First-principles data

When Au5Cu3 (I4mm, No. 107) is calculated with r2SCAN meta-GGA (remark: doubtful: two programs disagree under PBEsol), the volume is 15.4 Å³ per atom. When La2PtBi2 (P6_3/mmc, No. 194) is calculated with MS0 (remark: doubtful: it includes the strain energy of another functional's geometry), the enthalpy of formation is -1.07 eV/atom. We ran DFT (PBEsol) on Ge2Si11C (Imm2) (on the lattice of Sn2Si11C) and found that its DOS within ~0.4 eV of E_F is 0.077 states/eV per atom. We ran mBEEF on HfSe3 (Cmcm, No. 63) and found that its computed minimum vertical band gap is 0.916 eV. When SrPdGe3 (I4mm) is calculated with BEEF-vdW, the volume is 21.7 Å³ per atom. We ran DFT-LDA on TiNbSn2As2 (P4mm, No. 99) ((001)-plane biaxial strain: +4.5%) and found that its DOS within ~0.2 eV of E_F is 0.491 states/eV per atom, its ΔE vs. the undeformed cell is 56.89 meV per atom and its average of the two in-plane principal stresses (tension taken as positive) is 9.454 GPa. We ran r2SCAN meta-GGA on C4H10Cl2N6O4Zn (P2_1/c, No. 14) and found that its static dielectric constant κ is 5.5. We ran MACE-MPA-0 (machine-learned potential) on FePd3 (I4/mmm) and found that its lowest zone-centre optic mode frequency (negative when imaginary) is 130.2 cm-1. When Tl2Pd3Se4 (Fmmm) is calculated with DFT (PBEsol), the enthalpy of formation is -0.34 eV/atom. We ran DFT (PBEsol) on ordered LaP0.2Sb0.8 (I4/mmm, No. 139) ((001)-plane biaxial strain: +1.2%) and found that its DOS within ~0.2 eV of E_F is 0.131 states/eV per atom, its ΔE vs. the undeformed cell is 4.303 meV per atom and its average of the two in-plane principal stresses (tension taken as positive) is 1.765 GPa. We ran HSE06 hybrid DFT on MgPb4SSe4 (I4/m) and found that its volume is 27.2 Å³ per atom. We ran RPA@r2SCAN on TiVMo2N2 (Amm2, No. 38) and found that its enthalpy of formation is -0.69 eV/atom.